Calculated properties

formula & space group & theory & remark & result \\
\hline
MnPt4Cu3 & I4/mmm & r2SCAN meta-GGA & - & energy of formation -0.33 eV per atom \\
IrPtP & P2$_1$/c & r2SCAN meta-GGA & - & unscreened plasma energy of free electrons 2.59 eV; least unscreened plasma energy over polarisations 2.47 eV; sunlight absorbed by an opaque piece 42 %; daylight through a 10 nm film 15 %; width of hyperbolic range 0.00 eV; mean interband ε2 from 800 to 2500 nm 36 \\
Y3Cu2Ge4 & C2/m & r2SCAN meta-GGA & - & reflectance (450 nm) 43 %; reflectance (550 nm) 48 %; reflectance (633 nm) 51 %; reflectance (650 nm) 50 % \\
ScCuB & Cmcm & r2SCAN meta-GGA & - & states at the Fermi level 0.31 per eV per atom \\
V$_6$GaAl & Pm$\bar{3}$ & r2SCAN meta-GGA & - & nearest neighbours (V–V) 2.41 Å; nearest neighbours (V–Al) 2.70 Å; nearest neighbours (V–Ga) 2.70 Å \\
Na$_2$TlGaF$_6$ & R3 & r2SCAN meta-GGA & - & volume 14.8 Å³ per atom \\
W$_3$MoTe$_4$Se$_4$ & P$\bar{6}$m2 & r2SCAN+rVV10 & - & energy above hull 60 meV/atom; cohesive energy 4.69 eV/atom; density 8.86 g/cm³; formation energy with spin-orbit coupling -0.330 eV/atom \\
PmDyV$_2$O$_8$ & I$\bar{4}$m2 & HSE06 hybrid DFT & 4f levels left out & theoretical least direct gap 4.50 eV \\
Ca$_2$Pd$_3$Cu & R$\bar{3}$m & r2SCAN meta-GGA & - & electrons per atom (filled shells, Pd 4d) 9.6; band centre from the Fermi level (filled shells, Pd 4d) -2.92 eV; electrons per atom (filled shells, Cu 3d) 9.8; band centre from the Fermi level (filled shells, Cu 3d) -2.65 eV \\
Sc$_4$PdPt$_3$ & P4/mmm & r2SCAN meta-GGA & - & elastic constant (C11) 208 GPa; elastic constant (C12) 103 GPa; elastic constant (C13) 120 GPa; elastic constant (C33) 192 GPa; elastic constant (C44) 52.0 GPa; elastic constant (C66) 33.7 GPa \\
LaScPd$_2$ & P4/mmm & r2SCAN meta-GGA & - & interband ε2 (3 eV) 7.8; interband ε2 (5 eV) 9.0 \\
Au$_6$ZnGe & I4/mmm & r2SCAN meta-GGA & - & permittivity at 633 nm (ε1) -15; permittivity at 633 nm (ε2) 13 \\
CsRbMoSe4 & P21/m & r2SCAN+rVV10 & - & mean Bader charge (Cs) 0.82 e; mean Bader charge (Rb) 0.81 e; mean Bader charge (Mo) 1.32 e; mean Bader charge (Se) -0.74 e \\
BiInBr$_6$ & C2 & r2SCAN shifted to the HSE06 gap with spin–orbit coupling & - & onset of direct absorption at 1 per μm 3.27 eV; theoretical onset above band gap 0.28 eV; onset of direct absorption at 10 per μm 3.29 eV; direct absorption at 589 nm 0.00 per μm; efficiency of an ideal solar cell 0.5 μm thick by direct absorption 2.2 % \\
Hf$_2$ZrPd$_3$ & P4/mmm & r2SCAN meta-GGA & - & net moment 0.08 μB per atom \\
V5Mo4Fe & P4/mmm & r2SCAN meta-GGA & - & mean Bader basin volume (V) 10.8 Å³; mean Bader basin volume (Mo) 17.7 Å³; mean Bader basin volume (Fe) 15.2 Å³ \\